Computed values

crystal & symmetry & system & functional & N(E) within ~0.4 eV of EF [states/eV per atom] \\
\hline
Y₂PtAl₆Ge₄ & #166 & germanium-site silicon (7-fold site), 1-in-16 replacement & PBEsol & 0.242 \\